Simulation summary

[PET-OMat-S (machine-learned potential)] Sc2Mn2N3Cl3 (P-6m2): E_f = -0.92 eV atom⁻¹
[WC] ordered LiTa0.5Nb0.5O3 (R3): E_f = -2.70 eV atom⁻¹
[PBE+U] Rb5Fe2VO6 (I-42d): E_f = -1.67 eV atom⁻¹
[DFT (LDA)] Cs2Cu2Cl3Br3 (Cm) (remark: doubtful: it includes the strain energy of another functional's geometry): E_f = -1.30 eV atom⁻¹